First-principles data

According to HSE06, manganese on the titanium site (Mn_Ti) in LiNbO3-type magnesium metatitanate (dopant: Mn, 12.5%) has a computed largest eigenvalue gap in the neighborhood of the Fermi level of 3.821 eV, a computed HOMO-LUMO energy gap ΔE_HL of 3.821 eV, a net spin magnetisation per cell of 3 μ_B and a maximum site-projected spin moment of 2.721 μ_B. As measured, undoped MgTiO3 (geikielite, R-3) has a band gap of 3.7 eV.
At the TM level, Au4La(001) surface (I4/mmm) (film 4.8 angstroms in thickness) shows a computed VBM–CBM gap of 0.0 eV.
According to MACE-MPA-0 (machine-learned potential), PtNi2Cu5 (I4/mmm) has a Hill shear modulus of 65.45 GPa, an isotropic Young's modulus in the Voigt–Reuss–Hill (VRH) scheme of 173.0 GPa, an elastic stiffness coefficient c11 of 205.0 GPa, an elastic stiffness coefficient c12 of 133.7 GPa, an elastic stiffness coefficient c13 of 139.1 GPa and an elastic stiffness coefficient c33 of 222.5 GPa.
According to PBEsol, nickel on the iron site (Ni_Fe) in Al5FeSc (P4/mmm) (1/4 substitution) has an electronic DOS in a window of about ±0.4 eV centered on the Fermi energy of 0.393 states/eV per atom.
At the r²SCAN level, La3GeSe2 (C2/m) shows a lattice parameter a of 7.558 Å, a b of 13.13 Å and a unit-cell parameter c of 4.381 Å.
At the r²SCAN level, the (110) surface of Rh2ZnGe (P4/mmm) (6.4 Å film) shows a surface energy σ of 1.3 J m-2.
According to rSCAN, B2PSb (R3m) has a computed VBM–CBM gap of 0.5 eV.
At the PBEsol level, a neutral O interstitial in SrHOI (P63mc) (32-atom cell) shows a computed largest eigenvalue gap in the neighborhood of the Fermi level of 2.380 eV and a computed HOMO-LUMO energy gap ΔE_HL of 2.380 eV.
According to MEAM (force field), Co5Fe3 (I4/mmm) (remark: doubtful: it relaxed to a cell whose proportions differ from the given one's by over 8%) has a K_0 of 213 GPa.
According to MS-B86bl, vanadium on the silicon site (site 2 of 4) in silicon dioxide (P1) (1/16 substitution) (remark: doubtful: it includes the strain energy of another functional's geometry) has a substitution energy of 2.0 eV.
At the PET-OMAD-S (machine-learned potential) level, Ga2PtCa (Cmcm) shows a Hill shear modulus of 33.12 GPa, an isotropic Young's modulus in the Voigt–Reuss–Hill (VRH) scheme of 86.08 GPa, a Poisson's ratio (Hill) of 0.299, a longitudinal wave speed c_L in a polycrystal of 3.720 km/s, a v_t (polycrystal) of 1.990 km/s and a Debye characteristic temperature from elastic data of 249.8 K.
According to v2-sregTM, a neutral ruthenium vacancy defect (Vac_Ru) (next to 6 Al and 2 Ga) in Al2GaRu3 (Cmmm) (24-atom simulation cell) has an electronic DOS in a window of about ±0.4 eV centered on the Fermi energy of 0.748 states/eV per atom.
At the vdW-DF3-opt1 level, calcium on the lanthanum site (Ca_La) (next to 6 La, 2 Mg and 6 Zn) in ordered Mg0.25Zn0.75La (Pmmm) (1/16 substitution) (remark: doubtful: it includes the strain energy of another functional's geometry) shows a substitution energy of 0.1 eV.
According to HSE06, Ni3Ge(100) surface (I4/mmm) (film 3.6 angstroms in thickness) (remark: doubtful) has an electronic DOS in a window of about ±0.2 eV centered on the Fermi energy of 0.591 states/eV per atom.
According to HSE06, ordered CdS0.5Se0.125Te0.375 (P1) has a computed largest eigenvalue gap in the neighborhood of the Fermi level of 1.008 eV and a computed HOMO-LUMO energy gap ΔE_HL of 1.008 eV.
According to MACE-MPA-0 (machine-learned potential), NbMo2WC4 (Imm2) has a formation energy per atom of -0.1 eV/atom.
At the HSE06 level, silver on the aluminum site (Ag_Al) in orthorhombic perovskite scandium orthoaluminate (1/8 substitution) shows a computed largest eigenvalue gap in the neighborhood of the Fermi level of 3.333 eV, a computed HOMO-LUMO energy gap ΔE_HL of 2.185 eV, a net spin magnetisation per cell of 2 μ_B and a maximum site-projected spin moment of 0.883 μ_B.
According to r²SCAN, Ni2MgSi2 (I4/mmm) has a lattice parameter a of 3.811 Å, a unit-cell parameter c of 9.525 Å, a crystallographic density D_x of 4.749 g/cc, an average distance from each atom to its closest neighbor of 2.397 Å and a minimum distance between any two atoms of 2.263 Å.
According to HISS, Pd2Ti(001) surface (I4/mmm) (film 8.6 angstroms in thickness) has a computed VBM–CBM gap of 0.0 eV.
According to r²SCAN, In4NiPd (Fmmm) has an electronic DOS in a window of about ±0.4 eV centered on the Fermi energy of 0.426 states/eV per atom.
According to PBEsol, a (001) thin film of ZnSr2Ba2 (≈13-Å-thick layer with the outermost Sr substituted by La, indices in the ordered crystal's lattice basis) has an electronic DOS in a window of about ±0.2 eV centered on the Fermi energy of 2.035 states/eV per atom.
According to PBEsol, Os substituting for Fe in Fe4Ir3Ni (C2/m) (1 in 16) (remark: not the ground state) has an electronic DOS in a window of about ±0.4 eV centered on the Fermi energy of 1.213 states/eV per atom, a spin polarization around the Fermi energy of 9.12 %, a net spin magnetisation per cell of 34.39 μ_B and a maximum site-projected spin moment of 2.334 μ_B.
At the PBEsol level, CrWO4(010) surface (Cmmm) (film 13.4 angstroms in thickness) (remark: not the ground state) shows an electronic DOS in a window of about ±0.2 eV centered on the Fermi energy of 0.319 states/eV per atom and a maximum site-projected spin moment of 2.451 μ_B.
According to r²SCAN, InAg6SrBa (P3m1) has a formation energy per atom of -0.2 eV/atom.